Computed values

DFT-r2SCAN gives Nb10C7 (space group No. 12) (remark: doubtful: it includes the strain energy of another functional's geometry) an enthalpy of formation of -0.67 eV per atom.
r²SCAN+D3(BJ) predicts that GaAlSeS (space group P3m1) has an enthalpy of formation of -0.87 eV per atom.